low-density amorphous InGaZnO4 (4.75 g/cm³), Zn atom (bonded to 4 O; 2.98 Å from the defect) at interstitial H (charge -1; as a hydroxyl; nearest metals Ga at 2.3 Å, In at 2.6 Å, Zn at 3.0 Å, Ga at 3.1 Å and In at 3.1 Å) by r2SCAN (remark: such values missed their lab check; a learned potential made the glass; metals trap two of the electrons, and in HSE06 such forms are almost never as stable as charge +1) → nuclear quadrupole coupling constant C_Q of ⁶⁷Zn -17.0 MHz, quadrupolar asymmetry 0.29